Crystal, Space group, Functional, Remark, Energy of mixing from ZrP and ZrN in the Fm-3m structure [meV/atom]
Zr2PN, P4/mmm, GGA-PBEsol, doubtful: the cell and its end members may not have kept one structure, 385.6